Ba$_{2}$YO$_{3}$F (P4/nmm) | DFT (r2SCAN) (remark: without LO-TO splitting) | maximum zone-center phonon frequency (no LO-TO splitting): 565 cm-1
BaCu$_{2}$GeSeS$_{3}$ (P1) | r²SCAN with spin–orbit coupling (remark: The undoped crystal's own electrons and holes change the coefficient by 10 μV/K or more up to 10¹⁸ per cm³ at 900 K, and the second set's often at heavier doping and lower temperature too. Those values hang on the gap, and on giving electrons and holes the same relaxation time. r2SCAN usually makes a gap too narrow. HSE06 gives these bands a gap of 1.60 eV) | 600 K thermoelectric power (TEP) without doping: -166 μV K⁻¹ | 900 K thermoelectric power (TEP) without doping: -126 μV K⁻¹